Calculated properties

Task: estimate the r²SCAN result for substitutional As on the S site (next to 2 Ac and 1 Y) in monoclinic Cs₂AcYS₄ (P2/m) (1 in 16).
Answer: substitution energy E_sub 3.29 eV

Task: estimate the r2SCAN+SOC result for substitutional Pt on the Cu site (site 3 of 3) in trigonal NiCu₂Zn₃ (P3̄m1) (1 in 12) (remark: doubtful).
Answer: substitution energy E_sub -0.85 eV

Q: What does PET-OMAD-S (machine-learned potential) give for substitutional Lu on the Nb site in CuAu-type NbIr (1 in 16)?
A: The substitution energy E_sub is 0.10 eV.

Task: estimate the TM result for substitutional Co on the Ni site in tetragonal Sc₃Ni₂Ga (P4/mmm) (1 in 8) (remark: doubtful: it includes the strain energy of another functional's geometry).
Answer: substitution energy E_sub 0.28 eV

Q: What does PET-OMat-S (machine-learned potential) give for Pb substituting for In (next to 1 As and 3 P) in In2Ga4PAs5 (P3m1) (1 in 8)?
A: The substitution energy E_sub is 1.23 eV.

Task: estimate the MACE-MPA-0+D3(BJ) (machine-learned potential) result for P substituting for S in HfSn3S2Se6 (P2/m) (1 in 4).
Answer: substitution energy E_sub 1.77 eV

Q: What does PET-OMat-S (machine-learned potential) give for substitutional Sb on the Se site (site 2 of 5) in trigonal ordered CdS₀.₃₇₅Se₀.₆₂₅ (P3m1) (1 in 15)?
A: The substitution energy E_sub is 2.11 eV.

Task: estimate the AM05 result for Pd substituting for Ti in TiAl2 (I41/amd) (1 in 8) (remark: doubtful: it includes the strain energy of another functional's geometry).
Answer: substitution energy E_sub 0.11 eV

Q: What does HSE give for substitutional Se on the W site in monoclinic WAlO₄ (C2/m) (1 in 6)?
A: The substitution energy E_sub is 5.78 eV.

Q: What does SOGGA give for substitutional P on the C site in tetragonal LaPt₂B₂C (I4/mmm) (1 in 5) (remark: doubtful: it includes the strain energy of another functional's geometry)?
A: The substitution energy E_sub is 0.66 eV.

Task: estimate the vdW-DF-cx result for substitutional Sn on the Ti site (next to 3 C) in rhombohedral Ti₅Al₂C₂N (R3̄m) (1 in 20) (remark: doubtful: it includes the strain energy of another functional's geometry).
Answer: substitution energy E_sub 4.21 eV

Q: What does r2SCAN+SOC give for substitutional Sc on the Hf site (6-fold site) in orthorhombic Hf₅IrGa₂ (Fmmm) (1 in 20) (remark: doubtful: it includes the strain energy of another functional's geometry)?
A: The substitution energy E_sub is 0.00 eV.

Task: estimate the GGA-PBEsol result for substitutional Sb on the Sn site (next to 1 Pt and 1 Sn) in triclinic Sr₃PtSn₃ (P1̄) (1 in 12).
Answer: substitution energy E_sub -0.49 eV

Q: What does r²SCAN give for substitutional Mg on the W site in δ-WN (P6̄m2) (1 in 18)?
A: The substitution energy E_sub is -3.48 eV.

Task: estimate the HSE06+D3(BJ) result for substitutional Ga on the vanadium site (site 2 of 2) in monoclinic TaV₂SnS₈ (P2/m) (1 in 4) (remark: doubtful: it includes the strain energy of another functional's geometry).
Answer: substitution energy E_sub 2.29 eV

Q: What does HSE give for substitutional P on the Sb site (site 2 of 3) in monoclinic ordered In₀.₇₅Ga₀.₂₅As₀.₆₂₅Sb₀.₃₇₅ (Cm) (1 in 6)?
A: The substitution energy E_sub is 0.00 eV.

Q: What does r²SCAN give for Mg substituting for Ag in TiMo5IrAg (Pmm2) (1 in 4)?
A: The substitution energy E_sub is -0.50 eV.

Task: estimate the optB88-vdW result for substitutional Ge on the Ga site in rhombohedral Hf₂GaC (R3m) (1 in 7) (remark: doubtful: it includes the strain energy of another functional's geometry).
Answer: substitution energy E_sub -0.23 eV

Task: estimate the r2SCAN+D3(BJ) result for substitutional Bi on the Te site (site 2 of 2) in monoclinic Pt₃SSe₃Te₂ (Cm) (1 in 12).
Answer: substitution energy E_sub 0.09 eV

Task: estimate the r2SCAN+rVV10+SOC result for P substituting for S (5-fold site) in SrYCuS3 (Cmcm) (1 in 18) (remark: doubtful: it includes the strain energy of another functional's geometry).
Answer: substitution energy E_sub 3.02 eV

Task: estimate the r²SCAN result for substitutional Pd on the Pt site (next to 3 Al and 6 Hf) in hexagonal HfPtAl (P6̄2m) (1 in 9) (remark: doubtful: it includes the strain energy of another functional's geometry).
Answer: substitution energy E_sub 0.99 eV

Task: estimate the r2SCAN+rVV10 result for substitutional Zn on the Cr site (site 1 of 2) in rhombohedral ScVCr₂O₆ (R3) (1 in 8) (remark: doubtful: it includes the strain energy of another functional's geometry).
Answer: substitution energy E_sub 1.30 eV

Task: estimate the optB88-vdW result for substitutional I on the Se site in trigonal FrAu₃Se₂ (P3̄m1) (1 in 12) (remark: doubtful: it includes the strain energy of another functional's geometry).
Answer: substitution energy E_sub 0.79 eV

Task: estimate the MACE-MPA-0 (machine-learned potential) result for Cd substituting for Al in Nb5Al (C2/m) (1 in 4).
Answer: substitution energy E_sub 1.17 eV

Q: What does PET-OMat-S (machine-learned potential) give for substitutional Co on the Ga site in tetragonal AgGaTe₂ (I4̄2d) (1 in 8)?
A: The substitution energy E_sub is 1.46 eV.

Task: estimate the DFT-LDA result for substitutional Ga on the Hg site in orthorhombic CsLiHgSe₂ (Cmme) (1 in 6) (remark: doubtful: it includes the strain energy of another functional's geometry).
Answer: substitution energy E_sub 0.57 eV

Q: What does MS-B86bl give for substitutional Bi on the Sn site (site 1 of 2) in tetragonal YRu₄Sn₆ (I4̄2m) (1 in 18) (remark: doubtful: it includes the strain energy of another functional's geometry)?
A: The substitution energy E_sub is 0.38 eV.

Task: estimate the N12 result for Zn substituting for Cd (site 4 of 7) in Cd7S6Se (P1) (1 in 14).
Answer: substitution energy E_sub -0.28 eV

Q: What does r²SCAN give for Mo substituting for Si (12-fold site) in TiSi2 (C2/c) (1 in 20)?
A: The substitution energy E_sub is 1.20 eV.

Q: What does r2SCAN+D3(BJ) give for substitutional Zn on the Ga site in rhombohedral Mg₂RuGa₃ (R3̄m) (1 in 12)?
A: The substitution energy E_sub is -0.01 eV.

Task: estimate the r2SCAN+rVV10 result for substitutional Si on the C site (next to 3 Nb and 3 V) in trigonal TaNb₄VC₃ (P3m1) (1 in 12).
Answer: substitution energy E_sub 2.87 eV

Q: What does GGA-PBEsol give for F substituting for B in α-MoB2 (P6/mmm) (1 in 16)?
A: The substitution energy E_sub is 1.81 eV.